Simulation summary

At the LAK on r2SCAN geometries level, an O atom (bonded to 2 In, 1 Ga and 1 Zn; 3.22 Å from the defect) at interstitial H (charge +1; as a hydroxyl; nearest metals In at 2.6 Å, In at 2.7 Å, Ga at 3.0 Å, Ga at 3.0 Å and Zn at 3.4 Å) in amorphous InGaZnO$_4$ (remark: such values missed their lab check; a learned potential made the glass) shows an electric quadrupole coupling constant C_Q of the O-17 nucleus of 2.63 MHz.